First-principles data

We ran r²SCAN on Mg4Ta2O9 (P3) (remark: doubtful: it includes the strain energy of another functional's geometry) and found that its total energy minus that of the P-3c1 configuration in which 50% of pairs are unlike is 312.7 meV/atom.